Simulation summary

Crystal  Symmetry  Case  Functional  Remark  Result
gas-phase dissociative electron attachment e⁻ + ZrF4(NHMe2) → ZrF4⁻ + HNMe2  -  -  r2SCAN-D4//ωB97X-D3(BJ)  not checked against measurements  thermodynamic threshold energy at 0 K 0.54 eV
wurtzite AlN with Ge replacing Al at the 180° domain wall on (21-30)  -  IDB* with kinks 2.5 u.c. apart, migration step = shift of the existing kinks, q = +1, A<sub>wall</sub> = 82 Å² per defect  r2SCAN on r2SCAN+rVV10 geometries  not checked against measurements  pristine-wall migration barrier for the same area of wall 1.027 eV
the aqueous cleavage of the Ge-Si bond of GeH2(OH)-SiH3 (a cluster model of SiGe) by OH⁻  -  3 further explicit waters, etchant at 1 mol/L, associative path  ωB97M-V/SMD//B3LYP-D4  this method missed its lab check; ωB97M-V's barriers for Ge and SiGe are far above those from measured etch rates  gas-phase electronic contribution to ΔG‡ at 25 °C -38.5 kJ mol⁻¹; ΔΔG‡_solv (continuum model, 25 °C) 69.0 kJ mol⁻¹; ΔZPE term of the free-energy barrier ΔG‡ at 25 °C 9.1 kJ mol⁻¹; thermal enthalpy correction to ΔG‡ (excluding ZPE) at 25 °C 0.7 kJ mol⁻¹; −TΔS‡ at 25 °C 47.2 kJ mol⁻¹
bare, unpassivated NiSi(010) (space group No. 62, Pnma setting, b shortest)  -  Si atom (bonded to 4 Br) of intact adsorbed SiBr4, adsorbed at an areal density of 0.89/nm²  PBEsol ΔSCF on r2SCAN+rVV10 geometries  its lab check passed, but had no case like this; the thin slab distorts; the surface is metastable, as it has a lower form; at best metastable, as a reacted form is lower  E<sub>B</sub>(Si 2p3/2) (E<sub>F</sub> = 0, calibrated to one experimental line) 102.53 eV; XPS chemical shift of Si 2p3/2 from the substrate component 2.77 eV
surface reaction CHC(C)O_ads → CCO_ads + CH_ads on Rh(211) with an O precoverage of 16.9 × 10¹⁴ atoms/cm²  -  in-plane cell area 1.07 nm²  optB88-vdW//rev-vdW-DF2  the same calculation in rev-vdW-DF2 missed its lab check on clean surfaces' barriers; the surface itself rearranges; an adsorbed state may be short-lived; the layer rearranges into a lower form than its reference; the layer has a lower arrangement that the search missed; the layer rearranges into a higher form than its reference, and a lower one may exist; may include a further rebuilding of the surface; the layer is metastable  reverse barrier height, E<sub>b</sub>,rev, from products at infinite separation on the surface 1.23 eV
V<sub>2</sub>AlC  P6<sub>3</sub>/mmc  migration of the Al vacancy, diffusion of a constituent element  r2SCAN  this method missed its lab check; diffusion in real samples may be far faster  equilibrium-vacancy diffusion activation energy with μ_Al set to bulk Al 3.80 eV
regular Si atom (as a self-trapping site) near the interface of monoclinic HfO2(001) on amorphous SiO2  -  site in the amorphous SiO<sub>2</sub> film, 0.6 Å off interface 1, CN = 4 (O)  HISS  one site in one model; the carrier is trapped on other atoms nearby; the same calculation in HSE06 missed its lab check  U_eff (q = +1) -0.51 eV; U_eff (q = 0) 5.04 eV
w-AlN  -  Y-for-Al substitution paired with an Al vacancy, ground-state structure at each charge state q  DD-r2SCAN  not checked against measurements  lowest of the three principal elastic dipole components, charge -1, Fermi level pinned to the VBM (positive = lattice dilation) 2.9 eV; intermediate principal double-force moment of the defect (elastic dipole, positive = expansive), charge -1, Fermi level at the top of the valence band 29.6 eV; largest principal value of the elastic dipole tensor in charge state -1 with the Fermi level at the VBM (positive for lattice expansion) 32.9 eV
SnCl<sub>2</sub> adsorbed on silanol-terminated α-cristobalite SiO<sub>2</sub>(101), 4.9 single (non-geminal) silanols per nm²  -  undissociated, 0.61 molecules/nm²  r2SCAN+rVV10  -  shortest bond from adsorbate Sn to surface O 2.31 angstrom; shortest donor-H-to-acceptor distance in O-H···Cl hydrogen bonds from the surface 2.21 angstrom; largest Δd(Sn-Cl) on adsorption 0.072 angstrom
*SiH<sub>4</sub> → *SiH<sub>3</sub> + *H on Mo(110) predosed with fluorine to 7.1 atoms nm⁻²  -  in-plane cell area 1.12 nm²  harmonic transition-state theory on optB88-vdW//rev-vdW-DF2  the same calculation in rev-vdW-DF2 missed its lab check on clean surfaces' barriers; the layer rearranges into a higher form than its reference, and a lower one may exist; an adsorbed state may be short-lived; it may split as it lands  log10(k<sub>1</sub>/s⁻¹), forward step, T = 200 °C 12.8; log10(k<sub>1</sub>/s⁻¹), forward step, T = 300 °C 12.8; log10(k<sub>1</sub>/s⁻¹), forward step, T = 400 °C 12.8
bulk InAs (F-43m) in which Se substitutes for 6.25% of the As (N_Se = 1.1×10²¹ cm⁻³)  -  neutral dopant repeated periodically, cell clamped at the dopant-free r2SCAN+rVV10 lattice, SO coupling ignored  TASK on r2SCAN geometries  not checked against measurements; the sampled k-points may miss some valleys  Fermi level referenced to the CBM in the charged, jellium-compensated undoped cell with as many conduction electrons 1.399 eV
ε-CoSi  -  Rh-for-Co substitution  RPBE  not checked against measurements  algebraically smallest eigenvalue of P<sub>ij</sub>, the elastic dipole tensor (positive if the crystal expands) 6.4 eV; intermediate eigenvalue of the elastic dipole tensor (positive for lattice expansion) 6.4 eV; P<sub>1</sub> (elastic dipole principal values ordered P<sub>1</sub> ≥ P<sub>2</sub> ≥ P<sub>3</sub>, positive for dilatation of the crystal) 7.6 eV
InGaZnO<sub>4</sub> (amorphous, low density, 4.75 g/cm³)  -  In atom (bonded to 4 O and 1 H; to 5 O without the defect; 1.97 Å from the defect) at an O vacancy holding one H (charge +1; as H on metal; the missing O was bonded to 3 In; nearest metals In at 2.2 Å, In at 2.2 Å, In at 3.0 Å, Zn at 3.2 Å and In at 3.7 Å)  HSE06 on r2SCAN geometries  such values missed their lab check, which had only other elements; a learned potential made the glass  indium-115 quadrupolar coupling C_Q 242 MHz
wet-etch step in which aqueous F⁻ breaks the Ti-O bond of the TiO<sub>2</sub> cluster model Ti(OH)<sub>2</sub>F-OTi(OH)<sub>3</sub>  -  microsolvated by 3 extra waters, 1 mol/L etchant, metal binds the entering ligand first  PBE0-D3(BJ)/SMD//B3LYP-D4  this method missed its lab check; includes the metal's uptake of water; the metal may hold too few waters; forms with a further bridge, which can be much lower, were left out  ΔG(separated reactants → reactant complex) at 25 °C -11.6 kJ mol⁻¹; Gibbs free energy of the first transition state (Ti-F bond formation) relative to the separated reactants at 25 °C 12.4 kJ mol⁻¹; free-energy difference at 25 °C (first intermediate, with the bond intact and a non-water entering group attached to the metal, minus separated reactants) -30.4 kJ mol⁻¹; ΔG(separated reactants → TS2) at 25 °C (H transfer) 1.8 kJ mol⁻¹; free energy of intermediate 2, with the bond unbroken and a new non-aqua ligand on the metal centre, relative to the isolated reactants at 25 °C -6.5 kJ mol⁻¹; relative Gibbs energy of TS3 (Ti-O scission, 25 °C, separated reactants = 0) 11.5 kJ mol⁻¹
gas-phase oxidative addition RhCp + HCl → RhHCpCl  -  -  PW6B95-D3(BJ) on a saddle from the learned potential OrbMol-v2  not checked against measurements; DFT didn't confirm this saddle  transition-state electronic energy relative to the separated reactants (triplet path, step 2 of 2) -63.2 kJ/mol
one In atom on free-standing graphene with a single C vacancy  -  -  r2SCAN+rVV10  this method missed its lab check  E<sub>sheet</sub> + E<sub>free</sub> atom − E<sub>sheet</sub>+atom at the most stable site 2.61 eV; saddle-point energy for permeation relative to the free atom 1.39 eV; energy at the most stable site relative to bulk In 0.03 eV; E<sub>f</sub> of the penetration transition state (μ_In = bulk In) 4.03 eV; energy relative to an adatom on the pristine sheet at its deepest site -1.67 eV; energy at the through-sheet saddle point with respect to an adatom on the defect-free sheet 2.33 eV
a-InZnO (In:Zn = 1:5)  -  O atom (bonded to 1 In and 3 Zn; 3.00 Å from the defect) at an O vacancy holding one H (charge +1; as H on metal; the missing O was bonded to 3 In; nearest metals In at 2.1 Å, In at 2.2 Å, In at 2.9 Å, In at 3.5 Å and Zn at 3.6 Å)  LAK on r2SCAN geometries  such values missed their lab check; a learned potential made the glass  NQCC C_Q for ¹⁷O 1.54 MHz
one Ag atom filling a single Mo vacancy 1.1 Å beneath the Si-terminated (112) facet of tetragonal-phase MoSi<sub>2</sub>  -  -  RPBE on rescaled rev-vdW-DF2 geometries  the same calculation in rev-vdW-DF2 missed its lab check on pure metals; metastable, as a structure with a displaced host atom lies lower  substitution energy E<sub>sub</sub> (Ag on the Mo site, elemental solid reference states) 2.90 eV; segregation energy ΔE<sub>seg</sub> referenced to a like site 5.0 Å beneath the surface (negative values favour this site) -0.83 eV
atomic O adsorbed on bare CoSi2(111), ending in a Si-Co-Si trilayer  -  areal density of adsorbates: 0.91 nm⁻²  vdW-DF2  a bond of the surface opens  shortest bond from adsorbate O to surface Si 1.73 angstrom
half-Heusler MgNiSb  F-43m  cell and coordinates from the r²SCAN meta-GGA  PBEsol + Boltzmann transport with a constant mean free path  the same calculation in r2SCAN missed its lab check  295 K ordinary Hall coeff. (low field, − for electrons, + for holes) 2.07 ×10⁻¹⁰ m³/C
gas-phase protolysis MoCp(CO)2(NO) + HCOOH → Mo(HCOO)(CO)2(NO) + CpH  -  -  ωB97X-D3(BJ)  -  Mo-O bond length in the first product (bond formed by the reaction) 2.19 angstrom; first-product Mayer bond order for the newly created Mo–O bond 0.82; first product's Hirshfeld charge on molybdenum 0.52 e; length of the new hydrogen–carbon bond in the second reaction product 1.11 angstrom; Mayer bond order between the newly bonded H and C atoms in the second product 0.92
zinc-blende GaAs  F-43m  interstitial Ru  HSE06  a lower state may be missing; spin-orbit coupling matters here, and is left out; less sure for a partly filled d or f shell; this method missed its lab check  (+1/0) donor level above the valence band 0.58 eV; (+1/0) donor level below the conduction band 0.78 eV
Si (Fd-3m) with Sb on 0.781% of the Si sites (3.9×10²⁰ cm⁻³)  -  periodic array of neutral dopants, at the undoped r2SCAN lattice, no spin-orbit coupling  TASK on r2SCAN geometries  not checked against measurements  free-electron count per dopant 1
Al  Fm-3m  N interstitial, in 1 bar NH<sub>3</sub> + 1 bar H<sub>2</sub>, provided no compound precipitates  PBEsol on rescaled r2SCAN geometries  the same calculation in r2SCAN missed its lab check on heats of solution; beyond the dilute limit, so only a formal value  log₁₀ c<sub>eq</sub> (dissolved N atoms per host atom, T = 100 °C) 0.8; log₁₀ c<sub>eq</sub> (dissolved N atoms per host atom, T = 400 °C) 1.1; log₁₀ c<sub>eq</sub> (dissolved N atoms per host atom, T = 800 °C) 1.4